compound  symmetry  theory  remark  energy relative to the composition-weighted average of ZrSe₂ and HfSe₂ in their R3̄m forms [meV atom⁻¹]
ordered Hf₀.₂₅Zr₀.₇₅Se₂  R3̄m, no. 166  DFT (LDA)  doubtful: it includes the strain energy of another functional's geometry  0.191